First-principles data

transition-state theory on r²SCAN+rVV10 gives the reaction SiCl4(g) → SiCl3* + Cl* (dissociative adsorption) at the two atoms of the upper terrace's last dimer (bare Si and bare Si) on otherwise H-covered Si(001)-2×1 with rebonded SB steps (4.73 nm² cell) (remark: this method missed its lab check on barriers; a barrierless path may exist) a lg(r/s⁻¹) per free surface site, gas → TS, 1 Torr, 400 °C of 0.6, a lg(r/s⁻¹) per free surface site, gas → TS, 1 Torr, 600 °C of 0.9, a lg(r/s⁻¹) per free surface site, gas → TS, 1 Torr, 800 °C of 1.2, a lg(r/s⁻¹) per free surface site, gas → TS, 1 Torr, 1000 °C of 1.4, a log10(k/s⁻¹) from the adsorbed state at 400 °C of 8.9 and a log10(k/s⁻¹) from the adsorbed state at 600 °C of 9.7. transition-state theory on RPBE//r²SCAN+rVV10 gives the reaction SiH4(g) → SiH3* + H* (dissociative adsorption) at the two atoms of one dimer (bare Ge and bare Ge) on biaxially strained (−1.5%) clean Ge(001)-(2×1) (2.48 nm² supercell) (remark: r2SCAN+rVV10 missed its lab check on barriers) a lg(r/s⁻¹) per free surface site, gas → TS, 1 Torr, 300 °C of -4.1, a lg(r/s⁻¹) per free surface site, gas → TS, 1 Torr, 400 °C of -3.0 and a lg(r/s⁻¹) per free surface site, gas → TS, 1 Torr, 500 °C of -2.1. transition-state theory on r²SCAN+rVV10 gives the reaction N-Hf(C5H5)(NMe2)2* + NH3 → N-Hf(C5H5)(NH2)(NMe2)* + HNMe2 (co-reactant's ligand exchange; following N-H* + HfCp(NMe2)3 → N-Hf(C5H5)(NMe2)2* + HNMe2; the grafted Hf is bonded to one NH of the surface) on β-Si3N4(0001) with 6.0 NH2 and 6.0 NH per nm² (1.50 nm² cell) (remark: this method missed its lab check on barriers) a lg(r/s⁻¹) per free surface site, gas → TS, 1 Torr, 100 °C of -2.5, a lg(r/s⁻¹) per free surface site, gas → TS, 1 Torr, 200 °C of -1.6, a lg(r/s⁻¹) per free surface site, gas → TS, 1 Torr, 300 °C of -0.9, a lg(r/s⁻¹) per free surface site, gas → TS, 1 Torr, 400 °C of -0.4, a log10(k/s⁻¹) from the adsorbed state at 100 °C of 3.1 and a log10(k/s⁻¹) from the adsorbed state at 200 °C of 4.9. transition-state theory on rev-vdW-DF2//r²SCAN+rVV10 gives the reaction AsH3(g) → AsH2* + H* (dissociative adsorption; AsH2 goes to the Si atom and H to the C atom) at the two atoms of one dimer (bare Si and bare C) on clean Si(001)-(2×1) (2.36 nm² supercell) (remark: r2SCAN+rVV10 missed its lab check on barriers) a lg(r/s⁻¹) per free surface site, gas → TS, 1 Torr, 400 °C of 2.3, a lg(r/s⁻¹) per free surface site, gas → TS, 1 Torr, 600 °C of 2.4, a lg(r/s⁻¹) per free surface site, gas → TS, 1 Torr, 800 °C of 2.6, a lg(r/s⁻¹) per free surface site, gas → TS, 1 Torr, 1000 °C of 2.7, a log10(k/s⁻¹) from the adsorbed state at 400 °C of 8.9 and a log10(k/s⁻¹) from the adsorbed state at 600 °C of 9.7. transition-state theory on HSE06-D3(BJ)//r²SCAN+rVV10 gives the reaction O-AlMe(OiPr)* + O3 → O-Al(OiPr)(CH2-OOOH)* (oxidant's insertion; following O-H* + AlMe2(OiPr) → O-AlMe(OiPr)* + CH4; the grafted Al is bonded to one O and one OH of the surface) on α-cristobalite SiO2(101) with 4.9 single silanols per nm² (1.63 nm² cell) (remark: not checked against measurements; one determinant describes ozone poorly) a lg(r/s⁻¹) per free surface site, gas → TS, 1 Torr, 100 °C of -2.0, a lg(r/s⁻¹) per free surface site, gas → TS, 1 Torr, 200 °C of -1.2, a lg(r/s⁻¹) per free surface site, gas → TS, 1 Torr, 300 °C of -0.6, a lg(r/s⁻¹) per free surface site, gas → TS, 1 Torr, 400 °C of -0.2, a log10(k/s⁻¹) from the adsorbed state at 100 °C of 5.2 and a log10(k/s⁻¹) from the adsorbed state at 200 °C of 6.6. transition-state theory on RPBE//r²SCAN+rVV10 predicts that the etch step F2(g) → F (on a further Ge and a further Ge) + F (on its neighbour Si), with the surface's Ge-Ge parted (the first reaction of F2 near the Ge-Si back bond of (*Si)2GeF2; once the site has reacted with 1 F2) on Si0.5Ge0.5(100) 2×1 with a single F bonded to each dimer atom (starting geometry around one Ge atom: Ge-F bonds of 1.72 and 1.77 Å, Ge-Si bonds of 2.39 and 2.40 Å, in a cell of 1.22 nm²) (remark: r2SCAN+rVV10 missed its lab check on barriers; another bond may react more easily; one random arrangement of the alloy; the saddle may be that of another motion) has a log10 of the pseudo-first-order rate constant in s⁻¹ per free site, from the gas at 1 Torr and 25 °C of -2.2, a log10 of the pseudo-first-order rate constant in s⁻¹ per free site, from the gas at 1 Torr and 250 °C of 0.1 and a log10 of the pseudo-first-order rate constant in s⁻¹ per free site, from the gas at 1 Torr and 600 °C of 1.5. transition-state theory on rev-vdW-DF2//r²SCAN+rVV10 predicts that the reaction N-AlMe(OiPr)* + N → N-Al(OiPr)(CH2)* + NH (hydrogen abstraction by a radical; following N-H* + AlMe2(OiPr) → N-AlMe(OiPr)* + CH4; the grafted Al is bonded to one N and one NH2 of the surface) on AlN(10-10) passivated with one NH2 group per top-layer Al and one H atom per top-layer N (cell area 0.93 nm²) (remark: not checked against measurements; the products lie above the transition state) has a log_10 r for barrier crossing from the gas phase (r in s⁻¹ per unoccupied site, p = 1 Torr, T = 100 °C) of 0.3, a log_10 r for barrier crossing from the gas phase (r in s⁻¹ per unoccupied site, p = 1 Torr, T = 200 °C) of 1.2, a log_10 r for barrier crossing from the gas phase (r in s⁻¹ per unoccupied site, p = 1 Torr, T = 300 °C) of 1.9, a log_10 r for barrier crossing from the gas phase (r in s⁻¹ per unoccupied site, p = 1 Torr, T = 400 °C) of 2.3, a log10(k/s⁻¹) from the adsorbed state at 100 °C of 5.1 and a log10(k/s⁻¹) from the adsorbed state at 200 °C of 6.7.